Crystal  Symmetry  Case  Method  Remark  Result
Ni4SiY  Cmmm, no. 65  with b the longer of the a and b axes  PBEsol + Boltzmann transport  the same calculation in r2SCAN missed its lab check  phonon-limited resistivity at 673 K (along a) 44.7 μΩ cm; phonon-limited resistivity at 673 K (along b) 28.7 μΩ cm; phonon-limited resistivity at 673 K (along c) 36.1 μΩ cm; phonon-limited resistivity at 673 K (averaged over directions) 35.3 μΩ cm
fluorine substituting for oxygen in amorphous indium zinc oxide with In:Zn = 5:1  -  on O site, pre-defect bond distances to Zn/In/In = 1.93/2.10/2.14 Å  r²SCAN  a learned potential made the glass; not checked against measurements; one site in one model  reaction energy of filling the O vacancy (negative if favourable) (from ½F2, charge 0 when empty and +1 when filled, Fermi level at the conduction band minimum) -5.79 eV; reaction energy of filling the O vacancy (negative if favourable) (from ½F2, charge +2 when empty and +1 when filled, Fermi level at the conduction band minimum) -4.04 eV
[WO2(C4H3O6)(OH)(H2O)]²⁻ anion in water  -  distorted octahedral, singlet, ligand bound by 1 alcohol O and 1 carboxyl O, protonated at alcohol O; ligand, in any protonation state: L-tartrate  ωB97M-V/SMD//B3LYP-D4 with no outer waters  -  intrinsic atomic orbital charge on W 2.04 e; intrinsic atomic orbital charge on the L-tartrate ligand -2.12 e; intrinsic atomic orbital charge on the water ligand 0.05 e; intrinsic atomic orbital charge on the hydroxide ligand -0.44 e; mean intrinsic atomic orbital charge per oxo ligand -0.77 e; intrinsic atomic orbital charge on the most positive H 0.422 e
pseudomorphic Rh overlayer on Pd(111)  -  -  RPBE  the same calculation in r2SCAN+rVV10 missed its lab check on wetting; the slab's magnetism may be an artefact  energy per atom to add monolayer 1 from the unstrained bulk metal (negative if it wets) 0.46 eV; energy per atom to add monolayer 2 from the unstrained bulk metal 0.04 eV; energy per atom to add monolayer 3 from the unstrained bulk metal -0.02 eV; change in surface energy from the first monolayer, against the bulk metal 1.07 J/m²; binding energy per atom of the first monolayer against free atoms (positive if bound) 4.53 eV; energy per atom to bury the first monolayer under the substrate's top layer -0.27 eV
wz-Al0.75Sc0.25N with a cation-site In concentration of 12.5%  -  stress-free, Al30Sc12In6N48 SQS supercell, one configuration  LDA  -  longitudinal sound speed along c at open circuit 8.26 km/s
wurtzite-structure AlN containing 4.17 at.% zinc and 4.17 at.% hafnium relative to total cations  -  single-domain, fully relaxed Al44Zn2Hf2N48 supercell, one special quasi-random structure  HSE  not checked against measurements  elastic constant C11 383 GPa; elastic constant C12 142 GPa; elastic constant C13 115 GPa; elastic constant C33 348 GPa; elastic constant C44 115 GPa
the reaction SiCl* + H* → HCl* + Si* on Si-terminated NbSi2(10-12)  -  -  optB88-vdW//rev-vdW-DF2  the same calculation in rev-vdW-DF2 missed its lab check  activation barrier from the separately adsorbed reactants 1.89 eV
2D heterojunction of monolayer HfSe2 and polar α-In2Se3-structured monolayer Ga2Se3  -  1×1 on 1×1 supercell, polar layer strained to match, polarization pointing away from HfSe2, which sits on the sixfold-coordinated side  optB86b-vdW  not checked against measurements  interlayer binding energy 22.06 meV/Å²; interlayer spacing between the facing atomic planes 3.060 Å
gas-phase reaction HfBr(OMe)3 → Hf(OMe)3 + Br  -  -  PBE0-D3(BJ)  not checked against measurements  bond dissociation enthalpy at 298 K 446.5 kJ/mol; reaction entropy at 298 K and 1 bar 173 J/(mol K)
monoclinic HfO2  P21/c, no. 14  substitutional Re on the Hf site (Re_Hf), net magnetization 0 μB (q = +3), 1 μB (q = +2)  DD-r2SCAN  the host also self-traps holes; such barriers missed their lab check, and real ones can be far lower  classical capture barrier from the configuration-coordinate curves (hole capture at charge +2) 0.12 eV; Marcus capture barrier (hole capture at charge +2) 0.09 eV
dimerized (100) surface of Si0.5Ge0.5 with (2×1) periodicity and one hydrogen atom adsorbed on each dimer atom  -  C atom (in C12H15Ru; bonded to H, 2 C and Ru; one of 7 alike) of reacted (benzene)(1,3-cyclohexadiene)ruthenium (turned into C12H15Ru (with H from the slab, on Si)), adsorbed at an areal density of 0.82/nm²  PBEsol ΔSCF on r2SCAN+rVV10 geometries  not checked against measurements; one random arrangement of the alloy; other products may be lower  core-level C 1s binding-energy shift (relative to C bonded to H, 2 C and Ru in gaseous Ru(C6H6)(chd), 1.42, 1.43 and 2.13 Å from its heavy neighbours) -0.47 eV
the gas-phase ion-pair formation e⁻ + Rh(allyl)(CO) → Rh(allyl)⁻ + CO⁺ + e⁻  -  -  r2SCAN-D4//ωB97X-D3(BJ)  not checked against measurements  thermochemical threshold energy at 0 K 15.81 eV
rutile O2Ti  P42/mnm, no. 136  substitutional Mo on the Ti site (Mo_Ti)  r²SCAN  -  distance from the Mo atom to its nearest neighbour, O (charge +1) 1.89 Å; displacement of the Mo atom from the lattice site (charge +1) 0.02 Å; distance from the Mo atom to its nearest neighbour, O (charge 0) 1.98 Å; displacement of the Mo atom from the lattice site (charge 0) 0.00 Å; distance from the Mo atom to its nearest neighbour, O (charge -1) 2.02 Å; displacement of the Mo atom from the lattice site (charge -1) 0.00 Å
reaction TaN* → Ta* + N* on N-terminated ε-TaN(10-11)  -  -  rev-vdW-DF2  this method missed its lab check; the barrier may be far too high, as the path may not begin at the reactant's lowest pose  activation barrier from the adsorbed reactant 1.68 eV
Si on In's site with added H near the interface of amorphous HfO2 on amorphous In2O3  -  3.1 Å into the amorphous In2O3 from interface 1  HSE  one site in one model; includes a wider rearrangement of the stack; not checked against measurements  passivation reaction energy (negative if exothermic) exchanging atoms with H2 molecules (Fermi level at mid-gap of amorphous In2O3) -2.33 eV
heavily aluminum-doped germanium (Fd-3m, 3.12% of sites substituted, 1.4×10²¹ cm⁻³)  -  periodic array of neutral dopants, at the undoped r2SCAN lattice, conduction band edge taken at L  r²SCAN  not checked against measurements  change from spin-orbit coupling in the Fermi level's depth in the band (undoped host with as many holes in rigid bands) 0.092 eV
OH(ads) → H(ads) + O(ads) on Ru(0001) at 5.9 nm⁻² I precoverage  -  slab cell with a surface area of 1.02 nm²  harmonic transition-state theory on rev-vdW-DF2  this method missed its lab check on clean surfaces' barriers  log10 of the forward rate constant in s⁻¹ (200 °C) 0.6; log10 of the forward rate constant in s⁻¹ (300 °C) 2.6; log10 of the forward rate constant in s⁻¹ (400 °C) 4.0; log10 of the backward rate constant in s⁻¹ (300 °C, per site at unit coverages) 1.2
fourth intermediate in the aqueous cleavage of the Si-N bond of Si(NH2)2F-NHSiH3 (a cluster model of silicon nitride) by F⁻  -  4 further explicit waters, etchant at 1 mol/L, associative path; at this point: adduct  B3LYP-D4/C-PCM  -  Si-N distance (bond to the leaving group) 2.026 Å; Si-O distance (new bond) 1.745 Å; angle between the new bond and the bond to the leaving group 91 degrees
low-density amorphous InGaZnO4 (5.24 g/cm³)  -  In atom (bonded to 5 O at 2.10 to 2.23 Å), melt-quench model no. 4, without defects  r2SCAN with semicore states  such values missed their lab check, which had only other elements; a learned potential made the glass  quadrupole coupling C_Q of ¹¹⁵In 341 MHz
isolated Mg⁰–Cd⁰ atom pair  -  ΔE = E_pair − ΣE_atom, lowest electronic state identified  scalar-relativistic LDA  not checked against measurements  interaction energy (0.2 Å apart) 10374.1 eV; interaction energy (0.25 Å apart) 6369.2 eV; interaction energy (0.3 Å apart) 4195.5 eV; interaction energy (0.35 Å apart) 2925.8 eV; interaction energy (0.4 Å apart) 2091.0 eV; interaction energy (0.45 Å apart) 1505.4 eV
organosilica glass (SiCOH) with Si:CH3 = 3:1 (model composition Si30C10O55H30)  -  reaction Si-CH3 + NH3 → Si-NH2 + CH4 of one molecule with one Si-CH3 bond, product configuration for scission of one 1.83 Å bond selected as typical, originally with 3 O and 1 C on the attacked Si and 3 H and 1 Si on the outgoing C, whose other bonds lay at 108°, 112° and 113° to it  r2SCAN+rVV10  the glass is a bond-switching model  Bader charge of the attacked Si 3.23 e; Bader charge of the molecule's N -1.62 e
loss of one H atom from adsorbed CH2CH2OH to the Co(0001) surface, leaving CHCH2OH* and H*  -  -  harmonic transition-state theory on r2SCAN+rVV10//rev-vdW-DF2  the same calculation in rev-vdW-DF2 missed its lab check on barriers  log10 of the forward rate constant in s⁻¹ (200 °C) 8.2; log10 of the forward rate constant in s⁻¹ (300 °C) 9.1; log10 of the forward rate constant in s⁻¹ (400 °C) 9.7; log10 of the backward rate constant in s⁻¹ (300 °C, per site at unit coverages) 7.2
α-Al2O3  -  vacant Al site (Va_Al), charge -2, spin 1/2, about C1 symmetry, nucleus: Al with 6 O at 1.84 to 1.99 Å, 1.99 Å from the atom with the most spin  r2SCAN on HSE06 geometries  -  quadrupole coupling eQVzz/h of ²⁷Al 3.95 MHz; net spin on the atom (in its Voronoi cell) -0.006 electrons
pseudomorphic Al/MgO(100) with a clean substrate surface  -  -  r2SCAN+rVV10  -  biaxial misfit strain (positive if stretched) (against its own fcc (100)) 5.2 %
gaseous P(NH2)3  -  name: triaminophosphine  ωB97M-V without VV10//ωB97X-D3(BJ)  not checked against measurements  mean static electronic polarizability 8.48 Å³
aqueous half-reaction [Ir(OH)2(H2O)4]²⁺ + e⁻ ⇌ [Ir(OH)2(H2O)4]⁺  -  -  PBE0-D3(BJ)/SMD//B3LYP-D4 with no outer waters and a literature proton hydration energy  the same calculation in ωB97M-V/SMD missed its lab check; the method's mean absolute error on like measurements is 0.38 V  standard reduction potential vs SHE 0.91 V
O-atom loss on electron ionization of gaseous TaOI2 (products: TaI2⁺ + O + 2 e⁻)  -  -  PBE0-D3(BJ)//ωB97X-D3(BJ)  not checked against measurements  thermochemical threshold energy at 0 K 15.29 eV
Si(100)-(2×1), with one NH2 and one H on each dimer, and every NH2 on the same side of the row  -  surface Si atom (bonded to N and 3 Si; 1.7 Å below the surface's top heavy atom; one of 4 alike)  r2SCAN on r2SCAN+rVV10 geometries  -  Bader charge of Si (ground state) 0.88 e; Bader charge of Si (with the core hole, counting its charge) -0.32 e
vapor-phase ligand metathesis of ZnCl2 with Al(CH3)3 giving Zn(CH3)Cl and Al(CH3)2Cl  -  -  ωB97X-D3(BJ)  -  reaction entropy at 298 K and 1 bar 11.7 J/(mol K); zero-point contribution to the reaction enthalpy 2.6 kJ/mol
gas-phase dissociation CF3COMe⁻ → CF3⁻ + CH3CO  -  parent molecule: 1,1,1-trifluoroacetone  ωB97M-V//ωB97X-D3(BJ)  not checked against measurements  dissociation energy at 0 K 1.98 eV
wurtzite AlN with Li on 12.5% of the cation sites and Ta on 12.5% of the cation sites  -  stress-free, one quasi-random Al36Li6Ta6N48 cell  HSE  this method missed its lab check  calculated band gap (counting any defect levels) 1.14 eV
gas-phase reaction MoOCl3 + H2 → Mo(O)HCl2 + HCl  -  -  ωB97M-V//PBE0-D3(BJ)  not checked against measurements  activation enthalpy at 298 K (one step, from separated reactants) 95.9 kJ/mol; Gibbs energy of activation at 298 K and 1 bar (one step, from separated reactants) 131 kJ/mol; Gibbs energy of activation at 500 K and 1 bar (one step, from separated reactants) 155 kJ/mol; Gibbs energy of activation at 700 K and 1 bar (one step, from separated reactants) 179 kJ/mol